Computed values

## PhMe adsorbed on Mo(110)
RPBE//rev-vdW-DF2 results
remark: the same calculation in rev-vdW-DF2 missed its lab check
adsorption energy (negative if bound): -0.81 eV
formation energy (against CH4(g) and H2(g)): 6.87 eV

## PH3 on amorphous HfO2 with 6.7 OH/nm², coverage 0.84 per nm², intact
RPA+rSE@PBEsol//r2SCAN+rVV10 results
remark: not checked against measurements; one small patch, and a learned potential made the glass
adsorption energy (negative if bound): -0.62 eV

## surface-bound CO on aluminum-terminated Al3Ti(110)
r2SCAN+rVV10//rev-vdW-DF2 results
remark: the same calculation in rev-vdW-DF2 missed its lab check
adsorption energy (negative if bound): -1.29 eV
formation energy (against CH4(g), H2O(g) and H2(g)): 1.78 eV

## Sn(NMe2)4 adsorbed on hydroxylated bixbyite Y2O3(111), with 3.1 bridging OH per nm², coverage 0.52 per nm², intact
HSE06-D3//r2SCAN+rVV10 results
remark: not checked against measurements
adsorption energy (negative if bound): -2.40 eV

## InMe3 adsorbed on hydroxylated α-Al2O3(0001), with 15.3 bridging OH per nm², coverage 0.73 per nm², intact
r2SCAN+rVV10 results
remark: not checked against measurements
adsorption energy (negative if bound): -1.29 eV

## W(CO)6 adsorbed on Ge(100)-(2×1), with one Cl on each dimer atom, coverage 0.78 per nm², intact
r2SCAN+rVV10 results
remark: not checked against measurements
adsorption energy (negative if bound): -0.50 eV

## AlCl3 adsorbed on bare rutile-phase TiO2(110), coverage 0.87 per nm², intact
rev-vdW-DF2//r2SCAN+rVV10 results
remark: not checked against measurements; depends on the slab's thickness; counts from the monomer, though the vapour can be largely dimers
adsorption energy (negative if bound): -2.24 eV

## CH3 adsorbed on (111)-oriented, Al/Sc-terminated Al3Sc after predeposition of 16.4 Al atoms per nm², 1.16 nm² cell
rev-vdW-DF2 results
remark: this method missed its lab check on clean surfaces; the surface itself rearranges
adsorption energy (negative if bound): -2.64 eV
change in adsorption energy from the clean surface (positive if weaker): -0.47 eV

## bare TiN(100) with adsorbed AlMe2Cl, coverage 0.86 per nm², intact
rev-vdW-DF2 results
remark: the same calculation in r2SCAN+rVV10 missed its lab check; counts from the monomer, though the vapour can be largely dimers
adsorption energy (negative if bound): -2.05 eV

## PH3 adsorbate on a fluorinated wurtzite-type ZnO(10-10) slab, 11.9 F atoms/nm², coverage 0.75 per nm², intact
HSE06-D3//r2SCAN+rVV10 results
remark: not checked against measurements; the surface is metastable, as it has a lower form; a bond of the surface opens
adsorption energy (negative if bound): -0.81 eV

## SiMe2(NMe2)2 adsorbed on bare AlN(10-10), coverage 1.08 per nm², intact
ωB97M-V//r2SCAN+rVV10 results
remark: not checked against measurements; at best metastable, as a reacted form is lower in r2SCAN+rVV10
adsorption energy (negative if bound): -2.82 eV

## N2H4 adsorbed on Si(100)-(2×1), with one H on each dimer atom, coverage 0.85 per nm², intact
r2SCAN+rVV10 results
remark: not checked against measurements
adsorption energy (negative if bound): -0.31 eV

## BCl3 adsorbed on fluorinated rutile SnO2(110), with 4.7 terminal F and 4.7 bridging F per nm², coverage 0.78 per nm², intact
rev-vdW-DF2//r2SCAN+rVV10 results
remark: not checked against measurements; depends on the slab's thickness; at best metastable, as a reacted form is lower in r2SCAN+rVV10
adsorption energy (negative if bound): -0.31 eV

## SiClI3 adsorbed on Si-terminated tetragonal MoSi2(112)
RPBE//rev-vdW-DF2 results
remark: the same calculation in rev-vdW-DF2 missed its lab check; an adsorbate has partly split
adsorption energy (negative if bound): -0.68 eV
formation energy (against HCl(g), SiH4(g), HI(g) and H2(g)): -3.08 eV

## TMA on the clean ZrN(100) surface, coverage 0.73 per nm², intact
rev-vdW-DF2 results
remark: the same calculation in r2SCAN+rVV10 missed its lab check; counts from the monomer, though the vapour can be largely dimers
adsorption energy (negative if bound): -2.22 eV

## MoCl5 adsorbate on dimerized Si0.5Ge0.5(100), 2×1 reconstruction, every dimer atom carrying exactly one H, coverage 0.82 per nm², intact
r2SCAN+rVV10 results
remark: not checked against measurements; one random arrangement of the alloy; a bond of the surface opens
adsorption energy (negative if bound): -0.85 eV